Computed values

Ag4Ir5 (I4/mmm), on the lattice of Ag4Cu5
functional: LDA
mean density of states in a window of roughly ±0.2 eV centred on EF: 0.785 states/eV per atom

RhNi₆Au (P4/mmm, #123)
functional: r2SCAN
mean density of states in a window of roughly ±0.2 eV centred on EF: 1.090 states/eV per atom
near-EF spin polarization: -72.30 %
largest on-site spin moment: 0.934 μ_B

ZrSi2 (Cmcm)
functional: vdW-DF-cx
mean density of states in a window of roughly ±0.2 eV centred on EF: 0.253 states/eV per atom

Sn₂PbBi₂ (I4/mmm, #139)
functional: PBEsol
mean density of states in a window of roughly ±0.2 eV centred on EF: 0.505 states/eV per atom

Gd₃Pt₂AuIn₃ (P6̄2m, #189), on the lattice of La3Pt2AuIn3
functional: v2-sregTM
mean density of states in a window of roughly ±0.2 eV centred on EF: 0.674 states/eV per atom
near-EF spin polarization: -9.21 %
largest on-site spin moment: 6.857 μ_B

Cu8Ga (I4/mmm)
functional: OFR2
mean density of states in a window of roughly ±0.2 eV centred on EF: 0.329 states/eV per atom

MgLa₂ (I4/mmm, #139), at 4.5 GPa
functional: HSE06
mean density of states in a window of roughly ±0.2 eV centred on EF: 0.758 states/eV per atom
mean Fermi velocity ⟨vF⟩: 5.586 10⁵ m/s

FeIn₂ (Fddd, #70)
functional: PBEsol
remark: not the ground state
mean density of states in a window of roughly ±0.2 eV centred on EF: 0.858 states/eV per atom
near-EF spin polarization: -54.37 %
largest on-site spin moment: 2.053 μ_B

Co₃Si (Fm3̄m, #225)
functional: HSE06
mean density of states in a window of roughly ±0.2 eV centred on EF: 0.366 states/eV per atom
near-EF spin polarization: -32.93 %
largest on-site spin moment: 1.978 μ_B

Sc₂Rh₄ZnAl (P4/mmm, #123)
functional: rSCAN
mean density of states in a window of roughly ±0.2 eV centred on EF: 0.308 states/eV per atom

NbAlCo (P6₃/mmc, #194), on the lattice of NbRuCo
functional: LDA
mean density of states in a window of roughly ±0.2 eV centred on EF: 0.526 states/eV per atom
largest on-site spin moment: 0.000 μ_B

Sc₂Rh₄ZnIn (R3̄m, #166)
functional: MS-B86bl
mean density of states in a window of roughly ±0.2 eV centred on EF: 0.334 states/eV per atom

hcp Ru (P63/mmc), +1.5% uniaxial strain along [11-20], other dimensions held
functional: PBEsol
mean density of states in a window of roughly ±0.2 eV centred on EF: 0.805 states/eV per atom
mean Fermi velocity ⟨vF⟩: 6.474 10⁵ m/s
E_strained − E_unstrained: 5.437 meV/atom
tension-positive uniaxial stress: 8.909 GPa

GeSbTe3 (P21/m), +1.5% shear strain between [010] and [100]
functional: LDA
remark: doubtful
mean density of states in a window of roughly ±0.2 eV centred on EF: 0.573 states/eV per atom

Mn₂CoNi₄ (Imm2, #44)
functional: PBEsol
remark: doubtful
mean density of states in a window of roughly ±0.2 eV centred on EF: 1.489 states/eV per atom
near-EF spin polarization: -14.90 %
largest on-site spin moment: 2.391 μ_B

Cu₂HgGeSeTe₃ (Cm, #8)
functional: r2SCAN
mean density of states in a window of roughly ±0.2 eV centred on EF: 0.054 states/eV per atom

epsilon1-Cu₃Ge (Pmmn, #59), -2% uniaxial strain along [100]
functional: SOGGA11
mean density of states in a window of roughly ±0.2 eV centred on EF: 0.284 states/eV per atom

MnCo₇ (I4/mmm, #139)
functional: r2SCAN
mean density of states in a window of roughly ±0.2 eV centred on EF: 0.799 states/eV per atom
near-EF spin polarization: -66.00 %
largest on-site spin moment: 3.237 μ_B

MgGeBi₂ (P4/mmm, #123)
functional: r2SCAN
remark: doubtful
mean density of states in a window of roughly ±0.2 eV centred on EF: 0.468 states/eV per atom
mean Fermi velocity ⟨vF⟩: 9.650 10⁵ m/s

LaYAsSb (R3m, #160)
functional: HISS
mean density of states in a window of roughly ±0.2 eV centred on EF: 0.061 states/eV per atom

TiMo₅Ir₂ (P4̄m2, #115)
functional: vdW-DF-C09
mean density of states in a window of roughly ±0.2 eV centred on EF: 1.025 states/eV per atom

MnPd₂In (Fm3̄m, #225)
functional: HISS
mean density of states in a window of roughly ±0.2 eV centred on EF: 0.299 states/eV per atom
near-EF spin polarization: -12.83 %
largest on-site spin moment: 4.557 μ_B
observed: ordered moment = 4.3 μB (cubic, for Mn, 4.2 K)

rock-salt HgSe (Fm-3m), at 3 GPa
functional: rSCAN
mean density of states in a window of roughly ±0.2 eV centred on EF: 0.461 states/eV per atom
mean Fermi velocity ⟨vF⟩: 6.241 10⁵ m/s

Pd₂NiSn (P4/nmm, #129)
functional: LDA
mean density of states in a window of roughly ±0.2 eV centred on EF: 0.425 states/eV per atom

MgYNi4 (F-43m), -1% uniaxial strain along [110]
functional: PBEsol
mean density of states in a window of roughly ±0.2 eV centred on EF: 0.852 states/eV per atom
E_strained − E_unstrained: 0.786 meV/atom
tension-positive uniaxial stress: -1.768 GPa

PuSn (Fm-3m)
functional: LDA (VWN)
remark: not the ground state
mean density of states in a window of roughly ±0.2 eV centred on EF: 5.553 states/eV per atom
mean Fermi velocity ⟨vF⟩: 1.021 10⁵ m/s
near-EF spin polarization: 72.90 %
largest on-site spin moment: 4.901 μ_B

Al₅N₂Sb₃ (Cm, #8)
functional: PBEsol
mean density of states in a window of roughly ±0.2 eV centred on EF: 0.238 states/eV per atom

Ti₃TaCo₄ (P4/mmm, #123)
functional: r2SCAN
mean density of states in a window of roughly ±0.2 eV centred on EF: 1.091 states/eV per atom

CuTa4W5 (P4/mmm)
functional: WC
mean density of states in a window of roughly ±0.2 eV centred on EF: 0.580 states/eV per atom

Ni₂Cu₃Au₃ (P2/m, #10)
functional: r2SCAN
mean density of states in a window of roughly ±0.2 eV centred on EF: 0.566 states/eV per atom
near-EF spin polarization: -44.02 %
largest on-site spin moment: 0.549 μ_B

MgLa2Cu3Al4 (P-4m2), -1.2% biaxial strain in the (100) plane
functional: PBEsol
mean density of states in a window of roughly ±0.2 eV centred on EF: 0.686 states/eV per atom
E_strained − E_unstrained: 1.707 meV/atom
direction-averaged in-plane stress σip (positive for tension): -1.377 GPa

VHfS2Se2 (C2/m)
functional: LDA
mean density of states in a window of roughly ±0.2 eV centred on EF: 0.534 states/eV per atom
near-EF spin polarization: 81.57 %
largest on-site spin moment: 1.157 μ_B